{"formula": "Nd3InC", "sg": "Pm-3m", "xc": "r2SCAN + spin-orbit coupling", "remark": "The undoped crystal's own electrons and holes change the coefficient by 10 μV/K or more up to 10²¹ per cm³ at 300 K, up to 10²¹ at 600 K and up to 10²¹ at 900 K, and the second set's often at heavier doping and lower temperature too. Those values hang on the overlap, and on giving electrons and holes the same relaxation time. r2SCAN can close a real gap. In the DFT code and without spin-orbit coupling, HSE06 gives these bands no gap", "ni(300 K) [cm⁻³]": 2.9e+20, "ni(600 K) [cm⁻³]": 4.8e+20, "ni(900 K) [cm⁻³]": 7.4e+20}
{"formula": "magnesium hydrogen selenite", "sg": "P2_1/c", "xc": "r2SCAN meta-GGA", "static dielectric constant ε0": 5.8}
{"formula": "LaCrN3", "sg": "C2/c", "xc": "r2SCAN meta-GGA", "volume per atom [Å³/atom]": 14.8}
{"formula": "CdZnTe2", "sg": "I-42d", "case": "holes", "xc": "r2SCAN + spin-orbit coupling", "highest power factor normalised by the relaxation time at 300 K [×10¹⁰ W/(m K² s)]": 5.7, "highest power factor normalised by the relaxation time at 600 K [×10¹⁰ W/(m K² s)]": 16, "highest power factor normalised by the relaxation time at 900 K [×10¹⁰ W/(m K² s)]": 30}
{"formula": "Ag2Sc2TiS6", "sg": "P-31m", "case": "p-type conduction", "xc": "HSE06 + spin-orbit coupling", "maximum power factor per unit relaxation time (PF/τ) for Seebeck magnitudes ≥ 100 μV/K at 300 K [×10¹⁰ W/(m K² s)]": 27}
{"formula": "Hg2GeO4", "sg": "Fddd", "xc": "r2SCAN+rVV10", "averaged Hg self-IFC [N/m]": 183, "averaged Ge self-IFC [N/m]": 543, "averaged O self-IFC [N/m]": 224}
{"formula": "Ag5(BF4)F4", "sg": "I-4", "xc": "r2SCAN meta-GGA", "optical dielectric constant": 3.05, "lattice contribution to the static dielectric constant": 6.66, "refractive index (RI)": 1.75, "optical anisotropy Δn": 0.014, "normal-incidence reflectivity from ε∞": 0.074, "electronic polarisability [Å³ per formula unit]": 19.9}
{"formula": "thorium triselenide", "sg": "P2_1/m", "case": "p-type conduction", "xc": "r2SCAN + spin-orbit coupling", "remark": "The undoped crystal's own electrons and holes change the coefficient by 10 μV/K or more up to 10¹⁸ per cm³ at 900 K, and the second set's often at heavier doping and lower temperature too. Those values hang on the gap, and on giving electrons and holes the same relaxation time. r2SCAN usually makes a gap too narrow. HSE06 gives these bands a gap of 2.04 eV", "Seebeck coefficient (1e+18 cm⁻³ doping, 900 K) [μV K⁻¹]": 736, "Seebeck coefficient (1e+19 cm⁻³ doping, 900 K) [μV K⁻¹]": 580, "Seebeck coefficient (1e+20 cm⁻³ doping, 900 K) [μV K⁻¹]": 382, "Seebeck coefficient (1e+21 cm⁻³ doping, 900 K) [μV K⁻¹]": 188}